Computed values

interstitial F at the Ge/Si(111) interface, 1.95×10¹⁴ per cm² by HSE (remark: another sort of site lies lower) → energy difference, interstitial in the Si interior minus principal interface site -0.11 eV, energy of an interstitial at the interface relative to the main interface site -0.07 eV, ΔE vs. main interface site (Ge site, atomic layer 1 of Ge) -0.26 eV, energy difference, interstitial in the Ge interior minus principal interface site 0.04 eV
In in place of Ge or Si at the interface of Si0.75Ge0.25 on Si(110), 1.19×10¹⁴ per cm² by r²SCAN (remark: the alloy is an ordered stand-in) → energy difference ΔE (Si site in the 2nd Si0.75Ge0.25 atomic plane minus main interfacial site) 0.00 eV, dopant energy on the Ge sublattice deep inside Si0.75Ge0.25, relative to the primary interface site 0.03 eV, dopant energy on the Si sublattice deep inside Si0.75Ge0.25, relative to the primary interface site -0.02 eV
Te in place of Si at the interface of CoSi2(001) on Si(001), sevenfold, 1.69×10¹⁴ per cm² by HSE (remark: the contact is strongly strained; a lone dopant may differ; an idealized interface; the same calculation in r2SCAN failed its lab check) → substitutional impurity energy in the bulk of the silicon, referenced to the principal interfacial site 1.41 eV, E_rel (substitutional, Si atomic layer 3, main interface site = 0) 0.57 eV, energy difference ΔE (Si site in the 2nd CoSi2 atomic plane minus main interfacial site) 0.00 eV, dopant energy on the Si sublattice deep inside CoSi2, relative to the primary interface site 1.12 eV
SiO2/Si(111) graded interface with As substituted for Si, 1.95×10¹⁴ per cm² by r²SCAN (remark: a nearly equal site gives another shift; energies inside the oxide are probably several eV too high; an idealized interface; this method failed its lab check) → dopant energy on the O sublattice deep inside SiO2, relative to the primary interface site 0.87 eV
F_i at the Si0.75Ge0.25/Si(110) heterointerface, 1.19×10¹⁴ per cm² by HSE (remark: the alloy is an ordered stand-in) → energy difference, interstitial in the Si interior minus principal interface site 0.04 eV, energy of an interstitial at the interface relative to the main interface site 0.00 eV, interstitial energy in the Si0.75Ge0.25 interior with respect to the main interface site 0.01 eV
Ge in place of Al or Ga at the interface of Al0.25Ga0.75As on GaAs(001), 1.56×10¹⁴ per cm² by HSE → dopant energy on the Ga sublattice deep inside GaAs, relative to the primary interface site 0.02 eV, energy on the Ga site in the first atomic layer of GaAs relative to the main interface site 0.02 eV, energy difference ΔE (Ga site in the 2nd Al0.25Ga0.75As atomic plane minus main interfacial site) 0.00 eV, dopant energy on the Ga sublattice deep inside Al0.25Ga0.75As, relative to the primary interface site 0.01 eV
H interstitial at the NiGe(101)/Ge(111) interface, 1.79×10¹⁴ per cm² by r²SCAN (remark: an idealized interface; this method failed its lab check) → energy difference, interstitial in the Ge interior minus principal interface site 1.61 eV, energy of an interstitial at the interface relative to the main interface site 0.00 eV, interstitial energy in the NiGe interior with respect to the main interface site 0.73 eV
Cd replacing Al, Ga or In at the interface of In0.5Al0.5As grown on (001) In0.5Ga0.5As, 1.44×10¹⁴ per cm² by r²SCAN → dopant energy on the In sublattice deep inside In0.5Ga0.5As, relative to the primary interface site 0.10 eV, dopant energy on the Ga sublattice deep inside In0.5Ga0.5As, relative to the primary interface site -0.02 eV, energy with respect to the principal interfacial site when replacing Ga in the eighth atomic plane of In0.5Ga0.5As -0.02 eV, relative energy for In-site substitution in the fourth In0.5Ga0.5As atomic layer (main interface site = 0) 0.12 eV, relative energy for Ga-site substitution in the fourth In0.5Ga0.5As atomic layer (main interface site = 0) 0.00 eV, energy difference ΔE (Ga site in the 2nd In0.5Ga0.5As atomic plane minus main interfacial site) 0.01 eV
Pd_Ni substitutional defect at the interface between NiSi2(110) and Si(110), 1.59×10¹⁴ per cm² by r²SCAN (remark: another sort of site lies lower; an idealized interface; this method failed its lab check) → dopant energy on the Si sublattice deep inside NiSi2, relative to the primary interface site -0.42 eV
interfacial Se_Si in the C49-TiSi2(010)/Si(001) contact, 1.69×10¹⁴ per cm² by r²SCAN (remark: the contact is strongly strained; a lone dopant may differ; an idealized interface; this method failed its lab check) → substitutional impurity energy in the bulk of the silicon, referenced to the principal interfacial site 2.84 eV, energy for Si-site substitution in the sixth atomic plane of Si with respect to the main interfacial site 2.73 eV, E_rel (substitutional, Si atomic layer 3, main interface site = 0) 1.87 eV, ΔE vs. main interface site (Si site, atomic layer 1 of Si) 1.11 eV, ΔE (Si-substitutional, 1st atomic layer of C49-TiSi2, vs. main interface site) 0.00 eV, ΔE(X_Si, bulk C49-TiSi2), referenced to the main interface site 2.66 eV
silver contact on silicon, Ag(111)/Si(111), with gallium replacing silicon at the interface, 1.95×10¹⁴ per cm² by HSE (remark: another sort of site lies lower; an idealized interface; the same calculation in r2SCAN failed its lab check) → substitutional impurity energy in the bulk of the silicon, referenced to the principal interfacial site 0.67 eV, E_rel (substitutional, Si atomic layer 3, main interface site = 0) 0.42 eV, ΔE vs. main interface site (Si site, atomic layer 1 of Si) 0.00 eV, ΔE vs. main interface site (Ag site, atomic layer 1 of Ag) -0.71 eV
Tl in place of Ge or Si at the interface of Si0.5Ge0.5 on Ge(001), 1.55×10¹⁴ per cm² by HSE (remark: the alloy is an ordered stand-in) → substitutional impurity energy in the bulk of the germanium, referenced to the principal interfacial site -0.01 eV, E_rel (substitutional, Ge atomic layer 3, main interface site = 0) 0.00 eV, energy at the substitutional site in the second Ge atomic layer relative to the main interface site 0.01 eV, dopant energy on the Si sublattice deep inside Si0.5Ge0.5, relative to the primary interface site 0.21 eV
C in place of Si at the interface of CoSi2(001) on Si(001), with half a plane of Co, 1.69×10¹⁴ per cm² by r²SCAN (remark: another sort of site lies lower; the contact is strongly strained; a lone dopant may differ; an idealized interface; this method failed its lab check) → dopant energy on the Co sublattice deep inside CoSi2, relative to the primary interface site 0.78 eV, dopant energy on the Si sublattice deep inside CoSi2, relative to the primary interface site 2.44 eV
interfacial Se occupying As or P lattice sites in the In0.5Ga0.5As/InP(001) heterostructure, 1.43×10¹⁴ per cm² by r²SCAN → dopant energy on the P sublattice deep inside InP, relative to the primary interface site 0.06 eV, substitutional impurity energy on the phosphorus site in the sixth atomic plane of InP, referenced to the principal interface site 0.05 eV, relative energy for P-site substitution in the fourth InP atomic layer (main interface site = 0) 0.03 eV, energy difference ΔE (P site in the 2nd InP atomic plane minus main interfacial site) 0.00 eV, energy on the As site in the first atomic layer of In0.5Ga0.5As relative to the main interface site 0.03 eV, dopant energy on the As sublattice deep inside In0.5Ga0.5As, relative to the primary interface site 0.00 eV
interfacial Al_Si in the C49-TiSi2(131)/Si(111) contact, 1.3×10¹⁴ per cm² by r²SCAN (remark: an idealized interface; this method failed its lab check) → substitutional impurity energy in the bulk of the silicon, referenced to the principal interfacial site 1.25 eV, energy for Si-site substitution in the sixth atomic plane of Si with respect to the main interfacial site 1.20 eV, E_rel (substitutional, Si atomic layer 3, main interface site = 0) 0.89 eV, ΔE vs. main interface site (Si site, atomic layer 1 of Si) 0.42 eV, ΔE (Si-substitutional, 1st atomic layer of C49-TiSi2, vs. main interface site) 0.00 eV, ΔE(X_Si, bulk C49-TiSi2), referenced to the main interface site 0.13 eV
interfacial Fe occupying Ga or In lattice sites in the In0.5Ga0.5As/InP(001) heterostructure, 1.43×10¹⁴ per cm² by r²SCAN → dopant energy on the In sublattice deep inside InP, relative to the primary interface site 0.04 eV, energy at the In site in the seventh atomic layer of InP relative to the main interface site 0.04 eV, relative energy (substituting for In in atomic layer 3 of InP, vs. main interface site) 0.00 eV, energy on the In site in the first atomic layer of InP relative to the main interface site 0.02 eV, energy difference ΔE (Ga site in the 2nd In0.5Ga0.5As atomic plane minus main interfacial site) 0.06 eV, dopant energy on the In sublattice deep inside In0.5Ga0.5As, relative to the primary interface site 0.10 eV
Sc in place of Ni at the interface of NiGe(010) on Ge(001), 1.55×10¹⁴ per cm² by r²SCAN (remark: another sort of site lies lower; a lone dopant may differ; an idealized interface; this method failed its lab check) → substitutional impurity energy in the bulk of the germanium, referenced to the principal interfacial site 2.60 eV, energy difference ΔE (Ni site in the 2nd NiGe atomic plane minus main interfacial site) 0.00 eV, energy difference ΔE (Ge site in the 2nd NiGe atomic plane minus main interfacial site) -0.14 eV, relative energy (substituting for Ni in atomic layer 3 of NiGe, vs. main interface site) 0.82 eV, relative energy (substituting for Ge in atomic layer 3 of NiGe, vs. main interface site) -0.10 eV, dopant energy on the Ni sublattice deep inside NiGe, relative to the primary interface site 1.33 eV
interfacial Sc occupying Al or Ga lattice sites in the Al0.25Ga0.75As/GaAs(001) heterostructure, 1.56×10¹⁴ per cm² by HSE → dopant energy on the Ga sublattice deep inside GaAs, relative to the primary interface site 0.05 eV, energy on the Ga site in the first atomic layer of GaAs relative to the main interface site 0.02 eV, energy difference ΔE (Ga site in the 2nd Al0.25Ga0.75As atomic plane minus main interfacial site) 0.00 eV, dopant energy on the Ga sublattice deep inside Al0.25Ga0.75As, relative to the primary interface site -0.01 eV
C impurity on the P site at the Au(001)/InP(001) interface, 1.43×10¹⁴ per cm² by r²SCAN (remark: a lone dopant may differ; an idealized interface; this method failed its lab check on Si and Ge) → dopant energy on the P sublattice deep inside InP, relative to the primary interface site 0.61 eV, substitutional impurity energy on the phosphorus site in the sixth atomic plane of InP, referenced to the principal interface site 0.40 eV, relative energy for P-site substitution in the fourth InP atomic layer (main interface site = 0) 0.17 eV, energy difference ΔE (P site in the 2nd InP atomic plane minus main interfacial site) 0.00 eV
interfacial B occupying Ga or In lattice sites in the In0.25Ga0.75As/GaAs(001) heterostructure, 1.56×10¹⁴ per cm² by HSE → dopant energy on the Ga sublattice deep inside GaAs, relative to the primary interface site 0.08 eV, relative energy (substituting for Ga in atomic layer 3 of GaAs, vs. main interface site) 0.00 eV, energy difference ΔE (Ga site in the 2nd In0.25Ga0.75As atomic plane minus main interfacial site) 0.00 eV, dopant energy on the In sublattice deep inside In0.25Ga0.75As, relative to the primary interface site -0.03 eV
interstitial H at the TiN(111)/GaN(10-10) interface, 3.03×10¹⁴ per cm² by r²SCAN (remark: the contact is strongly strained; a lone dopant may differ; an idealized interface; this method failed its lab check on Si and Ge) → interstitial energy in the GaN interior with respect to the main interface site 4.19 eV, energy of an interstitial at the interface relative to the main interface site 0.00 eV, interstitial energy in the TiN interior with respect to the main interface site 3.43 eV
Zr_Ti at the C49-TiSi2(010)/Si0.5Ge0.5(001) interface, 1.62×10¹⁴ per cm² by r²SCAN (remark: an idealized interface; this method failed its lab check) → dopant energy on the Si sublattice deep inside Si0.5Ge0.5, relative to the primary interface site 3.81 eV, dopant energy on the Ge sublattice deep inside Si0.5Ge0.5, relative to the primary interface site 3.85 eV, energy change on moving the impurity from the main interface site to a substitutional Ti site in the second atomic plane of C49-TiSi2 0.00 eV, ΔE(X_Ti, bulk C49-TiSi2), referenced to the main interface site 0.42 eV
Bi substituting for Si at the sevenfold-coordinated CoSi2(001)/Si(001) interface, 1.69×10¹⁴ per cm² by r²SCAN (remark: the contact is strongly strained; an idealized interface; this method failed its lab check) → energy difference ΔE (Si site in the 2nd CoSi2 atomic plane minus main interfacial site) 0.17 eV, dopant energy on the Si sublattice deep inside CoSi2, relative to the primary interface site 1.84 eV
O interstitial at the WSi2(110)/Si(111) interface, 1.95×10¹⁴ per cm² by HSE (remark: another sort of site lies lower; the contact is strongly strained; an idealized interface; the same calculation in r2SCAN failed its lab check) → energy difference, interstitial in the Si interior minus principal interface site 0.72 eV, energy at the substitutional site in the second Si atomic layer relative to the main interface site -0.40 eV, energy of an interstitial at the interface relative to the main interface site 0.00 eV, interstitial energy in the WSi2 interior with respect to the main interface site 5.17 eV
Si→Sn substitution at the CoSi2(001)/Si(001) interface (0.5 ML Co model), 1.69×10¹⁴ per cm² by HSE (remark: the contact is strongly strained; an idealized interface; the same calculation in r2SCAN failed its lab check) → substitutional impurity energy in the bulk of the silicon, referenced to the principal interfacial site 0.34 eV, E_rel (substitutional, Si atomic layer 3, main interface site = 0) 0.22 eV, energy difference ΔE (Si site in the 2nd CoSi2 atomic plane minus main interfacial site) -0.02 eV, dopant energy on the Si sublattice deep inside CoSi2, relative to the primary interface site 1.15 eV
interfacial Sn occupying Ge or Si lattice sites in the SiO2/Si0.5Ge0.5(001) heterostructure, 1.62×10¹⁴ per cm² by r²SCAN (remark: energies inside the oxide are probably several eV too high; an idealized interface; this method failed its lab check) → energy on the Si site in the first atomic layer of Si0.5Ge0.5 relative to the main interface site 1.56 eV, dopant energy on the O sublattice deep inside SiO2, relative to the primary interface site 2.63 eV, dopant energy on the Si sublattice deep inside SiO2, relative to the primary interface site 4.55 eV
carbon substituted for germanium or silicon at the interface of Ge grown on Si(110), 1.59×10¹⁴ per cm² by HSE → substitutional impurity energy in the bulk of the silicon, referenced to the principal interfacial site 0.08 eV, E_rel (substitutional, Si atomic layer 3, main interface site = 0) 0.07 eV, energy at the substitutional site in the second Si atomic layer relative to the main interface site 0.00 eV, substitutional impurity energy in the bulk of the germanium, referenced to the principal interfacial site 0.26 eV
C in place of Si at the interface of Y3Si5(0001) on Si(111), 1.3×10¹⁴ per cm² by r²SCAN (remark: another sort of site lies lower; an idealized interface; this method failed its lab check) → energy difference ΔE (Si site in the 2nd Y3Si5 atomic plane minus main interfacial site) 0.54 eV, dopant energy on the Si sublattice deep inside Y3Si5, relative to the primary interface site 0.57 eV, interstitial energy in the Y3Si5 interior with respect to the main interface site 0.23 eV
La in place of Ti at the interface of C54-TiSi2(010) on Si(001), 1.35×10¹⁴ per cm² by r²SCAN (remark: the contact is strongly strained; a lone dopant may differ; an idealized interface; this method failed its lab check) → substitutional impurity energy in the bulk of the silicon, referenced to the principal interfacial site 3.70 eV, relative total energy with the impurity replacing an interfacial Ti atom, main interface site as zero 0.91 eV, ΔE(X_Ti, layer 2 of C54-TiSi2), referenced to the main interface site 0.00 eV, relative energy of a dopant substituting for Ti in bulk C54 TiSi2 (main interface site = 0) 3.24 eV
C-doped WSi2(110)/Si(001) interface (C on Si site), 1.12×10¹⁴ per cm² by r²SCAN (remark: another sort of site lies lower; an idealized interface; this method failed its lab check) → substitutional impurity energy in the bulk of the silicon, referenced to the principal interfacial site 0.74 eV, ΔE (substituting for Si in Si atomic layer 7, with respect to the main interfacial site) 0.68 eV, E_rel (substitutional, Si atomic layer 3, main interface site = 0) 0.00 eV, energy at the substitutional site in the second Si atomic layer relative to the main interface site 0.39 eV, ΔE vs. main interface site (Si site, atomic layer 1 of Si) 1.03 eV, energy of an interstitial at the interface relative to the main interface site -0.70 eV
Si0.5Ge0.5/Si(111) heterostructure with an interfacial Ge or Si atom replaced by Pb, 1.95×10¹⁴ per cm² by HSE (remark: the alloy is an ordered stand-in) → substitutional impurity energy in the bulk of the silicon, referenced to the principal interfacial site 0.05 eV, ΔE vs. main interface site (Si site, atomic layer 1 of Si) 0.00 eV, dopant energy on the Ge sublattice deep inside Si0.5Ge0.5, relative to the primary interface site 0.08 eV
B in place of Si at the interface of Er3Si5(11-21) on Si(001), 1.69×10¹⁴ per cm² by r²SCAN (remark: another sort of site lies lower; a lone dopant may differ; an idealized interface; this method failed its lab check) → energy of an interstitial at the interface relative to the main interface site 0.08 eV, relative energy (substituting for Si in atomic layer 3 of Er3Si5, vs. main interface site) 0.00 eV, interstitial energy in the Er3Si5 interior with respect to the main interface site -0.30 eV, dopant energy on the Si sublattice deep inside Er3Si5, relative to the primary interface site 0.01 eV